{"formula": "trigonal PtBiSbO6", "sg": "P-31c", "xc": "DFT-r2SCAN", "number of electrons in occupied 5s states per Sb atom": 0.7, "band center ε_5s − E_VBM of occupied Sb states [eV]": -8.48, "number of electrons in occupied 5p states per Sb atom": 1.0, "band center ε_5p − E_VBM of occupied Sb states [eV]": -5.54, "number of electrons in occupied 2p states per O atom": 5.0, "band center ε_2p − E_VBM of occupied O states [eV]": -3.67}
{"formula": "tetragonal Ga4Zn3CuLa2", "sg": "P-4m2", "xc": "DFT-r2SCAN", "number of electrons in occupied 3d states per Zn atom": 9.9, "centre of gravity of the occupied Zn 3d states with respect to the Fermi energy [eV]": -7.52, "number of electrons in occupied 4s states per Ga atom": 1.3, "centre of gravity of the occupied Ga 4s states with respect to the Fermi energy [eV]": -6.36, "number of electrons in occupied 4p states per Ga atom": 2.6, "centre of gravity of the occupied Ga 4p states with respect to the Fermi energy [eV]": -2.57}
{"formula": "hexagonal RuLa", "sg": "P6_3/mmc", "xc": "DFT-r2SCAN", "number of electrons in occupied 5d states per La atom": 2.1, "centre of gravity of the occupied La 5d states with respect to the Fermi energy [eV]": -1.84, "number of electrons in occupied 4f states per La atom": 0.2, "centre of gravity of the occupied La 4f states with respect to the Fermi energy [eV]": -1.45, "number of electrons in occupied 4d states per Ru atom": 7.3, "centre of gravity of the occupied Ru 4d states with respect to the Fermi energy [eV]": -2.10}
{"formula": "Y6TeSe2S3", "sg": "C2/m", "xc": "DFT-r2SCAN", "number of electrons in occupied 4d states per Y atom": 2.2, "number of electrons in occupied 5s states per Te atom": 1.6, "centre of gravity of the occupied Te 5s states with respect to the Fermi energy [eV]": -12.83, "number of electrons in occupied 5p states per Te atom": 4.6, "centre of gravity of the occupied Te 5p states with respect to the Fermi energy [eV]": -4.35, "number of electrons in occupied 4p states per Se atom": 4.7}